First-principles data

gas-phase reaction RuCl3 + SiH4 → RuHCl2 + SiH3Cl
functional: transition-state theory on CCSD(T)//PBE0-D3(BJ)
remark: not checked against measurements; the program warned about an electronic state; the reactants first form a complex; oxidative addition wasn't searched
log10 of the effective first-order rate constant in s⁻¹ for 100 Pa of coreactant at 200 °C: 5.1
log10 of the effective first-order rate constant in s⁻¹ for 100 Pa of coreactant at 300 °C: 4.7
log10 of the effective first-order rate constant in s⁻¹ for 100 Pa of coreactant at 400 °C: 4.4

uncovered (111) face of copper, C atom (bonded to 2 H, O and C; one of 2 alike) of intact adsorbed ethylene glycol, adsorption density 1.14 nm⁻²
functional: RPBE ΔSCF on r2SCAN+rVV10 geometries
remark: not checked against measurements
core-level C 1s binding-energy shift (relative to C bonded to 2 H, O and C in gaseous glycol, a mean over 2 such atoms, after adding the adsorbate-free surface's work function): -1.58 eV

cubic Pt-Al compound PtAl<sub>2</sub> (space group Fm-3m, no. 225), fluorite phase, under isotropic tensile stress
functional: r²SCAN
hydrostatic tensile stress at a mean linear strain of 0.8%: 3.23 GPa
hydrostatic tensile stress at a mean linear strain of 2%: 7.42 GPa
hydrostatic tensile stress at a mean linear strain of 4%: 12.9 GPa
hydrostatic tensile stress at a mean linear strain of 6%: 16.8 GPa
hydrostatic tensile stress at a mean linear strain of 8%: 19.5 GPa
hydrostatic tensile stress at a mean linear strain of 10%: 21.2 GPa

amorphous Ga-Zn mixed oxide with a molar Ga-to-Zn ratio of 5:1, O vacancy holding two H (charge +1; as two H on metals; the missing O was bonded to 2 Ga and 1 Zn; nearest metals Ga at 1.8 Å, Ga at 2.2 Å, Zn at 2.3 Å, Ga at 2.9 Å and Ga at 3.2 Å)
functional: HSE06 on r2SCAN geometries
remark: not checked against measurements; a learned potential made the glass; the structure isn't a minimum in HSE06; this form is never the stable one in HSE06
rms width of the whole ESR spectrum from In, Ga and H hyperfine coupling: 20.3 mT
standard deviation of the full EPR spectrum due to In, Ga and H hyperfine splittings excluding the largest-contributing nucleus: 9.6 mT
spin delocalization (participation ratio, fraction of the ~170-atom cell): 0.027